First-principles data

Within rev-vdW-DF2 on r2SCAN+rVV10 geometries, one H2 molecule in densified a-SiO2 (closest guest–host pair H···O at 2.25 Å, in one cell's bottleneck, bounded by a ring of 6 Si plus 6 O and centred 1.82 Å from the nearest atom of the glass without the guest) (remark: not checked against measurements; the glass is a bond-switching model) is found to have an energy barrier for permeation from the gas phase to the highest saddle point on the most favourable path through the glass of 0.70 eV and a diffusion energy barrier ΔE_diff (top of the easiest pathway through the glass, with the lowest-energy site as zero) of 0.77 eV.

Within rev-vdW-DF2 on r2SCAN+rVV10 geometries, one CO molecule in organosilicate glass (SiCOH) with one methyl group to three Si (modelled as Si30C10O55H30) (at one cell's bottleneck, in a ring of 12 Si and 12 O atoms, centred 1.68 Å from the nearest atom of the undisturbed glass, closest contact O to H 2.33 Å) (remark: not checked against measurements; the glass is a bond-switching model) is found to have an energy barrier for permeation from the gas phase to the highest saddle point on the most favourable path through the glass of 0.35 eV and a diffusion energy barrier ΔE_diff (top of the easiest pathway through the glass, with the lowest-energy site as zero) of 0.57 eV.

Within r2SCAN on r2SCAN+rVV10 geometries, one Ne atom in Si44N62H26 model of a-SiN:H with 20% hydrogen content (at the bottleneck of one cell, in a ring of 9 Si and 9 N atoms, centered 1.43 Å from the nearest atom of the unperturbed glass, shortest contact Ne–H 1.96 Å) (remark: not checked against measurements; the glass is a bond-switching model) is found to have an energy barrier for permeation from the gas phase to the highest saddle point on the most favourable path through the glass of 0.97 eV and a diffusion energy barrier ΔE_diff (top of the easiest pathway through the glass, with the lowest-energy site as zero) of 0.92 eV.

Within PBE0-D3(BJ) on r2SCAN+rVV10 geometries, one HF molecule in Si27C18O45H54 model of porous organosilicate glass (SiCOH) with two methyls for every three silicon atoms (remark: not checked against measurements; the glass is a bond-switching model; in some cells the top is approximate, as no saddle converged, or a lower path may be missing, or one of the path's saddles is unconfirmed, so the barrier may be too low) is found to have a 5-cell median of the bottleneck energy on the easiest permeation path through the glass, relative to the permeant in vacuum of -0.18 eV and a median migration energy Em of 5 model cells (deepest site to the peak of the lowest-barrier path across the glass) of 0.29 eV.

One NO molecule in phosphosilicate glass with one P to eight Si (modelled as Si32P4O74) (at one cell's bottleneck, in a ring of 12 Si, 1 P and 13 O atoms, centred 2.22 Å from the nearest atom of the undisturbed glass, closest contact O to O 2.51 Å) was studied in PBE0-D3(BJ) on r2SCAN+rVV10 geometries (remark: not checked against measurements; the glass is a bond-switching model; the search can miss sites where the gas takes an electron or reacts), where its energy barrier for permeation from the gas phase to the highest saddle point on the most favourable path through the glass equals 0.67 eV and its diffusion energy barrier ΔE_diff (top of the easiest pathway through the glass, with the lowest-energy site as zero) equals 0.96 eV.

Within r2SCAN+rVV10, one Ne atom in a-Si4O5N2 (bottleneck of one cell, ring = 7 Si + 3 N + 4 O, d(bottleneck center–nearest atom) = 2.17 Å in the unperturbed host, guest–host d_min = 2.34 Å for Ne···O) (remark: not checked against measurements; a learned potential made the glass; the top is approximate, as no saddle converged) is found to have an energy barrier for permeation from the gas phase to the highest saddle point on the most favourable path through the glass of 0.74 eV, a diffusion energy barrier ΔE_diff (top of the easiest pathway through the glass, with the lowest-energy site as zero) of 0.90 eV and a ΔZPE (permeation barrier) of 0.03 eV.

One CO2 molecule in Si28B6P4O75 glass (a borophosphosilicate with Si, B and P in the atomic proportions 14:3:2) (at the bottleneck in one glass model, encircled by 4 Si, 1 B, 2 P and 7 O atoms, centred 1.7 Å from the closest atom of the undistorted host, tightest contact 2.40 Å from guest C to host O) was studied in r2SCAN+rVV10 (remark: not checked against measurements; the glass is a bond-switching model), where its energy barrier for permeation from the gas phase to the highest saddle point on the most favourable path through the glass equals 1.33 eV, its diffusion energy barrier ΔE_diff (top of the easiest pathway through the glass, with the lowest-energy site as zero) equals 1.79 eV and its ΔZPE (permeation barrier) equals 0.05 eV.

Within rev-vdW-DF2 on r2SCAN+rVV10 geometries, one Ar atom in Si30B8O72 glass (a borosilicate with cation ratio B:Si = 4:15) (bottleneck of one cell, ring = 8 Si + 3 B + 11 O, d(bottleneck center–nearest atom) = 1.92 Å in the unperturbed host, guest–host d_min = 2.67 Å for Ar···O) (remark: not checked against measurements; the glass is a bond-switching model) is found to have an energy barrier for permeation from the gas phase to the highest saddle point on the most favourable path through the glass of 1.03 eV and a diffusion energy barrier ΔE_diff (top of the easiest pathway through the glass, with the lowest-energy site as zero) of 1.23 eV.